Calculated properties

Hf5Si3 (P6_3/mcm) (partner: Si(111), face: (0 0 1)) was studied in r²SCAN, where its r2SCAN work of adhesion to Si(111) equals 2.99 J/m² and its wetting ratio with the silicon (111) surface calculated using the r²SCAN meta-GGA equals 0.73.